| Compound | Case | Method | Shortest nonbonded distance from adsorbate H to surface S [Å] |
|---|---|---|---|
| SiH$_3$(NiPr$_2$)/freestanding 1L-MoS$_2$ with V_S in the top S plane at a concentration of 1 per 16 sites of that plane | molecular adsorption, coverage 0.72 nm⁻² | r2SCAN+rVV10 | 2.86 |